DFT results

## AgNiF3 (P63/mmc)
PBE results
density: 5.35 g/cm³
energy above competing phases: 113 meV/atom
cohesive energy: 3.44 eV/atom

## TaNbOs (Cmmm)
r2SCAN results
energy of formation: -0.36 eV per atom

## CsFeO2 (I-42d)
r2SCAN linear response, mean field results
mean-field Néel temperature by linear response: 1718 K

## CsRb3S2 (Pmc21)
an optimally tuned hybrid (PBE-based) results
tuned share of exact exchange at short range: 34.8 %
spread of the Wannier function that it's tuned on: 2.77 Å²

## LiFe3O5 (C2/m)
r2SCAN+U results
volume: 10.3 Å³ per atom

## Nd2Tl (P63/mmc)
PBE results
remark: 4f moments left out
net moment: 0.26 μB per atom

## Fe3O2Br5 (C2)
r2SCAN+U+rVV10 results
net moment: 0.00 μB per atom

## Sc3PtN (P4/mmm)
r2SCAN results
energy of formation: -1.34 eV per atom

## NaBa2ReO6 (C2/m)
PBE results
energy of formation: -2.32 eV per atom

## rubidium manganese tribromide (Pm-3m)
r2SCAN+U+rVV10 results
net moment: 0.00 μB per atom

## K5TlS3 (Imm2)
HSE06 results
theoretical band gap: 2.75 eV

## LuRuB2 (Pnma)
r2SCAN results
energy above competing phases: -16 meV/atom
states at Fermi level: 0.58 per eV per atom

## silver chromium diselenide (R3m)
DFT (HSE06) results
band gap of the HSE06 run from which G0W0 starts: 1.25 eV

## NaLi2AgS2 (Ibam)
PBE results
net moment: 0.00 μB per atom

## Mn3In (P63/mmc)
r2SCAN results
net moment: 0.99 μB per atom
expt.: Mn3In (gamma-brass (D8_2) type, I-43m): saturation moment per atom = 0.038 μB (77 K)

## Lu2BiO4I (Cmcm)
PBE results
density: 9.16 g/cm³
energy above competing phases: 168 meV/atom
cohesive energy: 5.48 eV/atom

## KBF2(OH)2 (P212121)
r2SCAN+rVV10 results
density: 2.30 g/cm³
cohesive energy: 4.69 eV/atom

## potassium hafnium fluoride (Cmcm)
r2SCAN results
density: 4.80 g/cm³
energy above competing phases: -11 meV/atom
cohesive energy: 5.19 eV/atom
expt.: K2HfF6 (C2/c): density = 4.76 g/cm³

## K3AgAu2Bi2 (C2/m)
HSE06 results
theoretical band gap: 1.14 eV

## wurtz-stannite Li2CdGeS4
HSE06 results
energy of formation: -0.97 eV per atom

## Li3CuSbO5 (P-1)
PBEsol results
volume: 9.6 Å³ per atom

## NaCaBi (Pnma)
r2SCAN+rVV10 results
volume: 30.1 Å³ per atom

## Cs2PdBi2 (Cmcm), temperature: 300, doping: 20
r2SCAN with spin-orbit coupling results
conductivity mass with 10²⁰ electrons per cm³ at 300 K: 1.08 mₑ
peak power factor with electrons at 300 K for 10 fs: 22.7 μW/(cm K²)
peak power factor with electrons at 300 K for 10 fs along the best axis: 55.4 μW/(cm K²)
conductivity mass with 10²⁰ holes per cm³ at 300 K: 1.79 mₑ
peak power factor with holes at 300 K for 10 fs: 13.5 μW/(cm K²)
peak power factor with holes at 300 K for 10 fs along the best axis: 24.8 μW/(cm K²)

## Na2Cu2ZnTe3 (P63mc)
r2SCAN results
density: 5.14 g/cm³
energy above competing phases: 35 meV/atom
cohesive energy: 2.85 eV/atom

## CsCu3O2 (P-3m1)
r2SCAN results
density: 4.68 g/cm³
energy above competing phases: -16 meV/atom
cohesive energy: 3.83 eV/atom

## Na2Li2B2O5 (Cmcm)
HSE06 results
theoretical least direct gap: 6.26 eV

## Nd3O4Cl (Pmma)
HSE06 results
remark: 4f levels left out
theoretical band gap: 2.71 eV

## Be5(BF4)2F8 (P-4)
r2SCAN results
volume: 19.3 Å³ per atom

## Zr2O (P-3m1)
PBEsol results
net moment: 0.00 μB per atom

## Tl6SI4 (P4/mnc)
HSE06 with spin-orbit coupling results
theoretical band gap: 1.79 eV
expt.: band gap = 2.1 eV

## CsFe2O4 (P-1)
r2SCAN+U results
volume: 15.5 Å³ per atom

## DyNi4P2 (P42/mnm)
PBE results
shear modulus: 80 GPa
Young's modulus: 207 GPa